Simulation summary

crystal  space group  theory  result
strontium yttrium telluride SrY$_{2}$Te$_{4}$  P2/m, No. 10  r2SCAN+rVV10  modulus of rigidity 22 GPa; E-modulus 55 GPa
silver cadmium titanium telluride Ag$_{2}$CdTiTe$_{4}$  I$\bar{4}$2m, No. 121  DFT (r2SCAN)  magnetic moment per atom 0.00 μB/atom